Computed values

[r²SCAN+D3(BJ)] monoclinic NbMo3S7Se in No. 6, bismuth on the molybdenum site (next to 6 S), 1/6 substitution: length of lattice vector a = 5.727 Å, b = 3.327 Å, cell parameter along the c axis = 12.33 Å, average nearest-neighbor distance at the 6-coordinate dopant site = 2.649 Å, lattice volume change on a per-atom basis = 5.742 %
[HSE06+D3] W3S5Te in Cm: length of lattice vector a = 5.530 Å, b = 9.576 Å, cell parameter along the c axis = 6.814 Å, crystallographic density Dx = 8.007 g/cm^3, average nearest-neighbor distance ⟨dNN⟩ = 2.425 Å, conventional-cell β = 105.2 deg